Simulation summary

Crystal  System  Theory  Remark  Fermi-referenced Mo 3d5/2 XPS binding energy calibrated to a single measured peak [eV]  Mo 3d5/2 relative binding energy (substrate line set to zero) [eV]
Mo(110), with half a layer of O in threefold hollows (2×1)  surface Mo atom (bonded to H, O and 10 Mo; 1.2 Å below the adsorbate-free surface's top heavy atom) beside reacted BuSH (split into C4H9S (on Mo) and H (on Mo)), coverage 0.89 per nm²  PBEsol ΔSCF on r2SCAN+rVV10 geometries  its lab check passed, but had no case like this; other products may be lower  228.02  0.12